{"compound": "bare Mo(110)", "system": "reaction MoCl5 → MoCl4* + Cl* at a full inhibitor layer of phenol (bound by phenol → C6H5O* + ½ H2; 2.6 per nm²), 1.54 nm² cell, gas at 10 Pa", "method": "transition-state theory on rev-vdW-DF2//r2SCAN+rVV10", "remark": "not checked against measurements; each molecule is taken to wait as the bound ion; the adsorbed precursor is ionized, so this holds only at about one per cell; the product can fall back, so it assumes a further step that takes 1 s; with estimated vibrations", "log10 of the net rate per site in s⁻¹ at 250 °C, for this reaction in the absence of competing ones": -9.1, "log10 of the net rate per site in s⁻¹ at 400 °C, for this reaction in the absence of competing ones": -10.2, "log10 of the net rate per site in s⁻¹ at 550 °C, for this reaction in the absence of competing ones": -10.9}
{"compound": "clean Ru(0001)", "system": "reaction HfCp2Cl2 → Hf(C5H5)2Cl* + Cl* (HfCp2Cl2 = dichlorobis(cyclopentadienyl)hafnium) at a full inhibitor layer of bis(dimethylamino)dimethylsilane (bound by SiMe2(NMe2)2 → SiC6H17N2* + ½ H2; 1.9 per nm²), less one molecule per cell,, supercell area 1.57 nm², p_gas = 10 Pa", "method": "transition-state theory on optB88-vdW//r2SCAN+rVV10", "remark": "not checked against measurements; from a constrained structure, not a true saddle; the product can fall back, so it assumes a further step that takes 1 s; with estimated vibrations", "log10 of the net rate per site in s⁻¹ at 150 °C, for this reaction in the absence of competing ones": -8.1, "log10 of the net rate per site in s⁻¹ at 250 °C, for this reaction in the absence of competing ones": -8.3, "log10 of the net rate per site in s⁻¹ at 350 °C, for this reaction in the absence of competing ones": -9.3}
{"compound": "non-crystalline HfO2 with 6.7 surface OH groups per square nanometer", "system": "reaction [C4H10O3P]H* + Hf(NEtMe)4 → [C4H10O3P]Hf(NEtMe)3* + HNEtMe (Hf(NEtMe)4 = tetrakis(ethylmethylamido)hafnium) at a full inhibitor layer of butylphosphonic acid (bound by BuPO3H2 + OH* → PC4H10O3* + H2O; 3.3 per nm²), supercell area 1.19 nm², p_gas = 10 Pa", "method": "transition-state theory on HSE06-D3(BJ)//r2SCAN+rVV10", "remark": "not checked against measurements; from a constrained structure, not a true saddle; one patch of a glass that a learned potential made; with estimated vibrations", "log10 of the net rate per site in s⁻¹ at 150 °C, for this reaction in the absence of competing ones": -4.6, "log10 of the net rate per site in s⁻¹ at 250 °C, for this reaction in the absence of competing ones": -5.1, "log10 of the net rate per site in s⁻¹ at 350 °C, for this reaction in the absence of competing ones": -5.4}
{"compound": "non-crystalline Al2O3 with 7.2 surface OH groups per square nanometer", "system": "reaction MoCl5 → MoCl4* + Cl* at a full inhibitor layer of dichlorodimethylsilane (bound by SiMe2Cl2 + H* → SiC2H6Cl* + HCl; 3.6 per nm²), less one molecule per cell,, supercell area 1.11 nm², p_gas = 10 Pa", "method": "transition-state theory on rev-vdW-DF2//r2SCAN+rVV10", "remark": "not checked against measurements; in the adsorbed product the ligand only bridges to the surface; one patch of a glass that a learned potential made; the product can fall back, so it assumes a further step that takes 1 s; the slab has a lower form; with estimated vibrations", "log10 of the net rate per site in s⁻¹ at 250 °C, for this reaction in the absence of competing ones": -15.7, "log10 of the net rate per site in s⁻¹ at 400 °C, for this reaction in the absence of competing ones": -15.3, "log10 of the net rate per site in s⁻¹ at 550 °C, for this reaction in the absence of competing ones": -15.0}
{"compound": "bare W(110)", "system": "reaction HfCl4 → HfCl3* + Cl* at a full inhibitor layer of hexafluoroacetylacetone (enol) (bound by Hhfac → C5HO2F6* + ½ H2; 2.0 per nm²), 1.48 nm² cell, gas at 10 Pa", "method": "transition-state theory on rev-vdW-DF2//r2SCAN+rVV10", "remark": "not checked against measurements; an unconfirmed saddle; the product can fall back, so it assumes a further step that takes 1 s; with estimated vibrations", "log10 of the net rate per site in s⁻¹ at 150 °C, for this reaction in the absence of competing ones": 0.3, "log10 of the net rate per site in s⁻¹ at 250 °C, for this reaction in the absence of competing ones": -2.4, "log10 of the net rate per site in s⁻¹ at 350 °C, for this reaction in the absence of competing ones": -4.3}
{"compound": "bare TiN(100)", "system": "reaction Ru(EtCp)(dmpd) → Ru(EtCp)* + dmpd* (Ru(EtCp)(dmpd) = (2,4-dimethylpentadienyl)(ethylcyclopentadienyl)ruthenium) at a full inhibitor layer of pyridine (bound by pyridine → C5H4N* + ½ H2; 4.5 per nm²), 1.78 nm² cell, gas at 10 Pa", "method": "transition-state theory on rev-vdW-DF2//r2SCAN+rVV10", "remark": "not checked against measurements; from a constrained structure, not a true saddle; its electronic state is in doubt; the final products' energy is unknown; with estimated vibrations", "log10 of the net rate per site in s⁻¹ at 150 °C, for this reaction in the absence of competing ones": -105.0, "log10 of the net rate per site in s⁻¹ at 250 °C, for this reaction in the absence of competing ones": -85.3, "log10 of the net rate per site in s⁻¹ at 350 °C, for this reaction in the absence of competing ones": -71.8}
{"compound": "non-crystalline Ta2O5 with 4.7 surface OH groups per square nanometer", "system": "reaction O-H* + HfCl4 → O-HfCl3* + HCl at a full inhibitor layer of trimethoxy(propyl)silane (bound by Si(nPr)(OMe)3 + H* → SiC5H13O2* + CH4O; 1.6 per nm²), less one molecule per cell,, supercell area 1.27 nm², p_gas = 10 Pa", "method": "transition-state theory on optB88-vdW//r2SCAN+rVV10", "remark": "not checked against measurements; one patch of a glass that a learned potential made; the slab has a lower form; with estimated vibrations", "log10 of the net rate per site in s⁻¹ at 150 °C, for this reaction in the absence of competing ones": 4.2, "log10 of the net rate per site in s⁻¹ at 250 °C, for this reaction in the absence of competing ones": 4.1, "log10 of the net rate per site in s⁻¹ at 350 °C, for this reaction in the absence of competing ones": 4.1}
{"compound": "non-crystalline SiO2 with 4.1 surface OH groups per square nanometer", "system": "reaction O-H* + HfCp(NMe2)3 → O-Hf(C5H5)(NMe2)2* + HNMe2 (HfCp(NMe2)3 = (cyclopentadienyl)tris(dimethylamido)hafnium) at a full inhibitor layer of butanoic acid (bound by nPrCOOH + OH* → C4H7O2* + H2O; 3.4 per nm²), supercell area 1.45 nm², p_gas = 10 Pa", "method": "transition-state theory on optB88-vdW//r2SCAN+rVV10", "remark": "not checked against measurements; from a constrained structure, not a true saddle; one patch of a glass that a learned potential made; the separated products may be too high; the slab has a lower form; with estimated vibrations", "log10 of the net rate per site in s⁻¹ at 150 °C, for this reaction in the absence of competing ones": -6.0, "log10 of the net rate per site in s⁻¹ at 250 °C, for this reaction in the absence of competing ones": -5.8, "log10 of the net rate per site in s⁻¹ at 350 °C, for this reaction in the absence of competing ones": -5.7}
{"compound": "a-Si3N4 with 4.3 NH2/nm² and 4.3 NH/nm²", "system": "reaction N-H* + Ru(EtCp)2 → N-Ru(EtCp)* + EtCpH (Ru(EtCp)2 = bis(ethylcyclopentadienyl)ruthenium) at a full inhibitor layer of pivalic acid (bound by tBuCOOH + NH2* → C5H9O2* + NH3; 3.4 per nm²), less one molecule per cell,, supercell area 1.16 nm², p_gas = 10 Pa", "method": "transition-state theory on optB88-vdW//r2SCAN+rVV10", "remark": "not checked against measurements; a higher saddle may lie on the way; its edge-sharing tetrahedra may be unusually reactive; one patch of a glass that a learned potential made; the slab has a lower form; with estimated vibrations", "log10 of the net rate per site in s⁻¹ at 150 °C, for this reaction in the absence of competing ones": -36.6, "log10 of the net rate per site in s⁻¹ at 250 °C, for this reaction in the absence of competing ones": -29.9, "log10 of the net rate per site in s⁻¹ at 350 °C, for this reaction in the absence of competing ones": -25.3}
{"compound": "non-crystalline TiO2 with 4.1 surface OH groups per square nanometer", "system": "reaction O-H* + MoO2Cl2 → O-MoO2Cl* + HCl at a full inhibitor layer of butanethiol (bound by BuSH + OH* → C4H9S* + H2O; 2.7 per nm²), less one molecule per cell,, supercell area 1.46 nm², p_gas = 10 Pa", "method": "transition-state theory on HSE06-D3(BJ)//r2SCAN+rVV10", "remark": "not checked against measurements; one patch of a glass that a learned potential made; with estimated vibrations", "log10 of the net rate per site in s⁻¹ at 250 °C, for this reaction in the absence of competing ones": 3.0, "log10 of the net rate per site in s⁻¹ at 400 °C, for this reaction in the absence of competing ones": 2.7, "log10 of the net rate per site in s⁻¹ at 550 °C, for this reaction in the absence of competing ones": 2.1}
{"compound": "clean Pt(111)", "system": "reaction Ru(tmm)(CO)3 → Ru(tmm)(CO)2* + CO* (Ru(tmm)(CO)3 = tricarbonyl(trimethylenemethane)ruthenium) at a full inhibitor layer of aniline (bound by aniline → aniline*; 1.8 per nm²), less one molecule per cell,, supercell area 1.67 nm², p_gas = 10 Pa", "method": "transition-state theory on optB88-vdW//r2SCAN+rVV10", "remark": "not checked against measurements; the product can fall back, so it assumes a further step that takes 1 s; with estimated vibrations", "log10 of the net rate per site in s⁻¹ at 150 °C, for this reaction in the absence of competing ones": 2.1, "log10 of the net rate per site in s⁻¹ at 250 °C, for this reaction in the absence of competing ones": 2.0, "log10 of the net rate per site in s⁻¹ at 350 °C, for this reaction in the absence of competing ones": 1.9}